Calculated properties

Task: estimate the SevenNet-l3i5 (machine-learned potential) result for SnSiSe4 (C2, No. 5).
Answer: E_form -0.32 eV/atom

Q: What does MACE-MPA-0 (machine-learned potential) give for Na6GeSe (P-6m2, No. 187)?
A: The elastic stiffness c44 is 6.65 GPa.

Task: estimate the DFT-r2SCAN result for HfTaNb2N4 (P-6m2, No. 187) (P-6m2 site ordering, fraction of unlike pairs = 40%).
Answer: DOS within ~0.4 eV of EF 0.227 states/eV per atom

Task: estimate the DFT (LDA) result for Zr3TiO8 (P4/mmm, No. 123) (remark: doubtful).
Answer: electron band mass 1.33 m₀

Q: What does revTPSS give for BaNi2As2 (C2/m, No. 12)?
A: The DOS within ~0.2 eV of EF is 0.741 states/eV per atom.

Task: estimate the DFT-PBE result for ScLuAl2O6 (Pmma, No. 51) (6 GPa).
Answer: hole effective mass (harmonic mean over directions) 1.138 m₀

Task: estimate the WC result for Ru3Co (Pmm2, No. 25) (fixed Ru3Rh cell).
Answer: DOS within ~0.2 eV of EF 1.098 states/eV per atom, ⟨vF⟩ 3.655 10⁵ m/s, spin polarisation in the vicinity of the Fermi level -0.04 % and maximum local spin moment 0.714 μB

Q: What does DFT-PBEsol give for Ba2CdAs2 (Cmc21)?
A: The E_form is -0.97 eV/atom.